LuTiO3 (space group Pnma), (100) surface
functional: r2SCAN+U
adsorption energy of CO on a metal or metalloid ion: -1.30 eV

Pb₈Tc₂O₁₁ (lead technetium oxide) (space group P4/nnc), (001) surface plane, on: cation
functional: DFT-r2SCAN
adsorption energy of CO on a metal or metalloid ion: -1.74 eV

Cu₂SO₄ (space group Fddd), (001) surface plane, on: cation
functional: DFT-r2SCAN
adsorption energy of CO on a metal or metalloid ion: -0.68 eV
adsorption energy of H2O on a metal or metalloid ion: -0.40 eV
adsorption energy of CO on a metal or metalloid ion less that of H2O: -0.27 eV

Ra₂CeOsO₆ (radium cerium osmium oxide) (space group Fm3̄m), (100) surface plane, on: cation
functional: DFT-r2SCAN
adsorption energy of CO on a metal or metalloid ion: -1.97 eV
adsorption energy of H2O on a metal or metalloid ion: -0.79 eV
adsorption energy of CO on a metal or metalloid ion less that of H2O: -1.18 eV

Ni₂Cu₃SbO₆ (space group C2/m), (001) surface plane, on: cation
functional: r2SCAN+U
adsorption energy of CO on a metal or metalloid ion: -2.25 eV

TiVO₃ (titanium vanadium oxide) (space group R3̄), (011̄2) surface plane, on: cation
functional: r2SCAN+U
adsorption energy of CO on a metal or metalloid ion: -1.08 eV
adsorption energy of H2O on a metal or metalloid ion: -1.21 eV
adsorption energy of CO on a metal or metalloid ion less that of H2O: 0.13 eV

BaCu₂VO₅ (barium copper vanadium oxide) (space group P2₁2₁2₁), (001) surface plane, on: cation
functional: DFT-r2SCAN
adsorption energy of CO on a metal or metalloid ion: -1.05 eV
adsorption energy of H2O on a metal or metalloid ion: -0.97 eV
adsorption energy of CO on a metal or metalloid ion less that of H2O: -0.08 eV

Co₂Cr₃O₁₂ (cobalt chromium oxide) (space group P2₁/c), (001) surface plane, on: cation
functional: DFT-r2SCAN
adsorption energy of CO on a metal or metalloid ion: -1.29 eV
adsorption energy of H2O on a metal or metalloid ion: -1.52 eV
adsorption energy of CO on a metal or metalloid ion less that of H2O: 0.23 eV